Computed values

r²SCAN+rVV10 run on Ti(0001) on NaF(110) (rock salt structure) finished: interfacial distance = 2.31 Å
r²SCAN+rVV10 run on CuAu(101) deposited on MgO(001) finished: interfacial distance = 2.75 Å
r²SCAN+rVV10 run on Pd(111) deposited on SnO₂(100) finished: interfacial distance = 1.69 Å
r²SCAN+rVV10 run on Mo(110) on PtSi(210) (MnP structure) finished: interfacial distance = 2.05 Å
r²SCAN+rVV10 run on Fe(110) on Nb2O5(110) (B-type pentoxide structure) finished: interfacial distance = 1.47 Å
r²SCAN+rVV10 run on Au(111) deposited on BaWO₄(001) finished: interfacial distance = 2.65 Å
r²SCAN+rVV10 run on Fe(110) deposited on β-gallia-structured Ga₂O₃(100) finished: interfacial distance = 2.16 Å
r²SCAN+rVV10 run on Ag(001) deposited on CaTiO₃(001) finished: interfacial distance = 2.24 Å